DFT results

tetragonal GaCuMg<sub>2</sub>Se<sub>4</sub> [I-4, no. 82] | DFT (PBEsol) | E<sub>f</sub> -0.82 eV/atom
rhombohedral SnCd<sub>4</sub>Se<sub>2</sub>Te<sub>3</sub> [R-3m, no. 166] | optPBE-vdW | E<sub>f</sub> -0.37 eV/atom
MgCd3S3Te [P3m1] | vdW-DF3-opt1 (remark: doubtful: it includes the strain energy of another functional's geometry) | E<sub>f</sub> -0.78 eV/atom
tetragonal Ir<sub>4</sub>LaCaAs<sub>4</sub> [P4/mmm, no. 123] | r2SCAN meta-GGA | E<sub>f</sub> -0.72 eV/atom
orthorhombic Cd<sub>3</sub>MgSe<sub>3</sub>Te [Amm2, no. 38] | PET-OMat-S (machine-learned potential) | E<sub>f</sub> -0.72 eV/atom
Ta2Nb2C3 [C2/m] | r2SCAN meta-GGA | E<sub>f</sub> -0.74 eV/atom
orthorhombic SnIn<sub>2</sub>Au<sub>6</sub>Sb [Pmm2, no. 25] | DFT (PBEsol) | E<sub>f</sub> -0.04 eV/atom
rhombohedral Ba<sub>2</sub>KO<sub>6</sub>Br [R-3, no. 148] | WC | E<sub>f</sub> -1.42 eV/atom
cubic ZnPb<sub>3</sub>S<sub>4</sub> [P-43m, no. 215] | PET-OMat-S (machine-learned potential) | E<sub>f</sub> -0.43 eV/atom
trigonal Al<sub>2</sub>GaInN<sub>4</sub> [P3m1, no. 156] | RPA@r2SCAN (remark: doubtful: it includes the strain energy of another functional's geometry) | E<sub>f</sub> -0.89 eV/atom
InNi5 [P-62m] | DFT (PBEsol) | E<sub>f</sub> -0.02 eV/atom
Sn6SSeTe4 [No. 8] | HSE06 hybrid DFT | E<sub>f</sub> -0.30 eV/atom
tetragonal CdCs<sub>2</sub>F<sub>4</sub> [I4/mmm, no. 139] | DFT-LDA (remark: doubtful: it includes the strain energy of another functional's geometry) | E<sub>f</sub> -2.66 eV/atom
cubic Mo<sub>2</sub>Ta [Fd-3m, no. 227] | MACE-MPA-0 (machine-learned potential) | E<sub>f</sub> 0.02 eV/atom
trigonal CdPbSeTe [P3m1, no. 156] | DFT (PBEsol) | E<sub>f</sub> -0.30 eV/atom
hexagonal Ti<sub>2</sub>PSb [P6<sub>3</sub>/mmc, no. 194] | vdW-DF2 | E<sub>f</sub> -0.74 eV/atom